We ran r2SCAN meta-GGA on Al2 Co1 Cu1 (110) [P4/mmm] (10.1 Å slab) and found that its magnetic moment is 0.2 μB/atom.
When a neutral W-on-Mo antisite defect in H2 Mo1 Ti2 W1 [Cm] (cell size N_atoms = 24) is calculated with GGA-PBEsol, the density of states within about 0.4 eV of the Fermi level is 0.611 states/eV per atom.
We ran r2SCAN meta-GGA on Co1 Ni1 Si4 [R-3m] and found that its density of states within about 0.4 eV of the Fermi level is 0.188 states/eV per atom.
We ran HSEsol on V substituting for Mo in beta-MoSi2 [P6222] (16.7% V) (remark: doubtful) and found that its net spin moment of the cell is 0.979 μB.
We ran GGA-PBEsol on Al1 In1 P2 (100) [Pmn21] (8.0 Å slab) and found that its ionization potential is 5.7 eV.
When Bi1 Rb3 [P63/mmc] is calculated with GGA-PBE (remark: doubtful), the density of states within about 0.2 eV of the Fermi level is 0.084 states/eV per atom.
We ran GGA-PBE on Ga substituting for Sn in SnSi3 [P-4m2] (1 in 8) (remark: doubtful) and found that its substitution energy is -0.1 eV.
When collapsed tetragonal CaFe2As2 is calculated with SevenNet-l3i5 (machine-learned potential), the formation energy is -0.6 eV/atom.